DFT results

With DFT (r2SCAN), we obtain for tetragonal BiGaO₂ (I4̄m2) a ΔHf of -1.4 eV/atom.

Calculations on trigonal ordered MgTe₀.₅Se₀.₅ (P3m1) with hybrid DFT (HSE06) yield a calculated minimum direct band gap of 2.66 eV and a calculated Eg^SOC of 2.38 eV.